Calculated properties

1. dimerized Ge(100) (2×1) fully covered by OH/H pairs, one per dimer, with the OH groups in line along one side of the row, surface O atom (bonded to Ge, and to Mo of the adsorbate; level with the adsorbate-free surface's top heavy atom) beside the adsorbed product of the step O-H* + MoO2Cl2 → O-MoO2Cl* + HCl, adsorption density 0.78 nm⁻²: r2SCAN ΔSCF on r2SCAN+rVV10 geometries (remark: its lab check passed, but had no case like this; the product may have lower forms) core-level O 1s binding energy (from the vacuum level of the adsorbate-free surface, calibrated to one measured line) 535.66 eV